Computed values

MgAu2Bi in P4/mmm, neutral Au-on-Mg antisite, 32-atom cell, from the pure elements / r2SCAN+SOC (remark: doubtful: it includes the strain energy of another functional's geometry) / formation energy 1.45 eV
orthorhombic Ca$_7$Sn$_2$GeN$_2$ in Cmmm, neutral Ca vacancy defect (VCa) (site 2 of 4), 24-atom cell, from the pure elements / DFT-PBEsol / formation energy 2.72 eV
SrIr6SiAs3 in P-6m2, neutral Ir vacancy (10-fold site), 33-atom cell, from the pure elements / DFT-r2SCAN / formation energy 0.52 eV
TiSi in Cmmm, neutral Ti vacancy, 32-atom cell, Ti-rich / BEEF-vdW / formation energy 1.53 eV